formula	space group	method	remark	mixing energy relative to AgAsO<sub>3</sub> and AgBiO<sub>3</sub> in the C2/m structure [meV/atom]
Ag<sub>2</sub>BiAsO<sub>6</sub>	#5	r2SCAN	doubtful: the cell and its end members may not have kept one structure	19.44